{"compound": "wurtzite aluminium nitride", "system": "Co atom occupying an Al lattice site, net charge: +1, number of unpaired electrons: 5", "method": "DFT-r2SCAN", "displacement of Co from the lattice site [Å]": 0.00}